Calculations on RhAs$_{2}$ in P2$_{1}$/c, #14 with DFT (r2SCAN) yield a lowest energy change on exchanging the positions of two dissimilar atoms of 4.30 eV.
With DFT (r2SCAN), we obtain for PtTh$_{4}$Te$_{4}$ in C2/m, #12 a lowest energy change on exchanging the positions of two dissimilar atoms of 1.69 eV.